Calculated properties

rutile MoO2(100) surface, 7.0 Å film by PBE => work function 4.69 eV; vs observed: MoO2 (P21/c): work function 5.9 eV (photoemission spectroscopy)